{"formula": "Cl segregated to the coincidence interface between Ru(0001) and Si-terminated 3C-SiC(111)", "case": "substituting on the most open Ru site, one solute atom per 0.76 nm², matched at 4:3 surface cells, rotated by 30°, SiC strained by 1.4% and 1.4%", "xc": "DFT (r2SCAN)", "remark": "not checked against measurements; an idealized interface, with no sites tried inside the SiC", "E_seg relative to a substitutional site in bulk Ru (negative if bound) [eV]": -1.27}
{"formula": "Ti at the (11-21)[1-100] symmetric tilt grain boundary in hcp Ru", "case": "substituting for Ru 3.2 Å from the boundary plane, one solute atom per 0.84 nm²", "xc": "DFT (r2SCAN)", "remark": "this method missed its lab check", "E_seg relative to a substitutional site in bulk Ru (negative if bound) [eV]": -0.08}
{"formula": "Ta at the Ru(0001)/O-terminated α-quartz SiO2(0001) coincidence interface", "case": "most stable interstitial site, one solute atom per 0.82 nm², matched at 13:4 surface cells, rotated by 13.9°, SiO2 strained by -0.9% and -0.9%", "xc": "DFT (r2SCAN)", "remark": "not checked against measurements; an idealized interface, with no sites tried inside the SiO2; an atom of the other material was displaced", "E_seg relative to a substitutional site in bulk Ru (negative if bound) [eV]": -2.56}
{"formula": "Mo at the coincidence interface between Ru(0001) and bcc Ta(110)", "case": "one solute atom per 0.76 nm², matched at 6:5 surface cells, rotated by 19.5°, Ta strained by 0.2% and -1.8%", "xc": "DFT (r2SCAN)", "remark": "not checked against measurements; an idealized interface, with no sites tried inside the Ta", "energy change on moving the solute from a substitutional site in bulk Ru to the most stable segregation site [eV]": -0.10}
{"formula": "Si at the coincidence interface of Ru(0001) with Ti-terminated TiN(111)", "case": "substituting on the most compressed Ru site, one solute atom per 1.01 nm², matched at 16:13 surface cells, rotated by 13.9°, TiN strained by 0.3% and 0.3%", "xc": "DFT (r2SCAN)", "remark": "not checked against measurements; an idealized interface, with no sites tried inside the TiN", "E_seg relative to a substitutional site in bulk Ru (negative if bound) [eV]": -0.20}
{"formula": "Zn at the coincidence interface of Ru(0001) with Al-terminated α-Al2O3(0001)", "case": "one solute atom per 0.76 nm², matched at 3:1 surface cells, rotated by 30°, Al2O3 strained by -1.6% and -1.6%", "xc": "RPBE", "remark": "not checked against measurements; an idealized interface, with no sites tried inside the Al2O3; the cell's two interfaces act on each other across the thin layer", "energy change on moving the solute from a substitutional site in bulk Ru to the most stable segregation site [eV]": -0.83}
{"formula": "interfacial S in the Ru(0001)/β-Si3N4(0001) coincidence-lattice supercell", "case": "one solute atom per 1.58 nm², matched at 25:3 surface cells, rotated by 30°, Si3N4 strained by 2.6% and 2.6%", "xc": "RPBE", "remark": "not checked against measurements; an idealized interface, with no sites tried inside the Si3N4", "energy change on moving the solute from a substitutional site in bulk Ru to the most stable segregation site [eV]": -2.42}
{"formula": "Cu at the Ru(0001)/N-terminated WC-type TaN(0001) coincidence interface", "case": "substituting on the most open Ru site, one solute atom per 1.01 nm², matched at 16:13 surface cells, rotated by 13.9°, TaN strained by 2.2% and 2.2%", "xc": "DFT (r2SCAN)", "remark": "not checked against measurements; an idealized interface, with no sites tried inside the TaN", "E_seg relative to a substitutional site in bulk Ru (negative if bound) [eV]": -0.11}